Computed values

At the GGA-PBEsol level, orthorhombic zirconium titanate(100) surface (Pmma, no. 51) (d_slab = 3.9 Å) shows a valence band maximum below the vacuum level of 7.13 eV.
At the HSE06@PBE level, an ultrathin sheet of orthorhombic lead monoselenide (Cmcm, no. 63) (number of layers: 4) shows a valence band maximum below the vacuum level of 4.76 eV.
According to GGA-PBEsol, the (010) surface of CdTaVO6 (Cm) (7.4 Å film) has a valence band maximum below the vacuum level of 6.82 eV.
According to GGA-PBEsol, trigonal Sc2GaN3(10-10) surface (P-3m1, no. 164) (d_slab = 10.8 Å) has a valence band maximum below the vacuum level of 4.35 eV.